Simulation summary

We ran r2SCAN on a Zn atom (with a share of the trapped electrons; neighbours O at 1.98 and 2.07 Å; H at 1.69 Å; nearest metal Ga at 2.58 Å; 1.67 Å from the defect) at an O vacancy with one H 2.9 Å away (charge -1; as H on metal; the missing O was bonded to 1 Ga and 3 Zn; the metals nearest to the vacant site are Zn at 1.7 Å, Ga at 1.7 Å, Zn at 1.7 Å, Zn at 2.6 Å and Zn at 2.9 Å) in amorphous In-Ga-Zn oxide (In:Ga:Zn = 1:3:6) (remark: a learned potential made the glass; metals trap two of the electrons, and in HSE06 such forms are almost never as stable as charge +1) and found that its gain of s electrons in the atom's sphere (relative to the same atom without the defect) is 0.07. We ran PBEsol on perovskite (SrTiO3)_8 containing 2 Sr-site Nd and 2 Ti-site Al (one quasi-random cell, stress-free, space group Cm, pseudocubic axes a ≤ b ≤ c) (remark: the same calculation in PBEsol on the r2SCAN+rVV10 structure missed its lab check) and found that its optical permittivity along a is 5.73, its optical permittivity along b is 5.71 and its optical permittivity along c is 5.71.